Computed values

The etch step (*O)2SiF2 + HF(g) + MeOH(g) → (*O)SiF3 + *OH + CH3OH(g) (HF breaking the Si-O back bond, with MeOH as the proton's relay; once the site has reacted with 1 HF) on amorphous SiO₂ surface bearing 4.1 OH per square nanometer (1.45 nm² slab cell, reaction at the Si with starting bonds of 1.57 and 1.58 Å to F and 1.60 and 1.61 Å to O, of which the 1.61 Å one is cleaved) was studied in RPBE//r²SCAN+rVV10 (remark: not checked against measurements; one patch of a glass that a learned potential made; one site of one small amorphous model; the surface is metastable, as it has a lower form), where its co-adsorption energy of both molecules before reaction (negative if bound) equals -0.75 eV, its reaction energy (from the separated reactants to the separated products) equals -0.46 eV, its reaction energy (from the separated reactants to the adsorbed products, before desorption) equals -0.53 eV and its desorption energy of the gaseous product equals 0.07 eV.